Computed values

Task: estimate the LDA result for Ta3NbAu6 [Amm2] (remark: doubtful: it includes the strain energy of another functional's geometry).
Answer: excess enthalpy over a mechanical mixture of I4/mmm Nb2Au3 and I4/mmm Ta2Au3 -1.794 meV per atom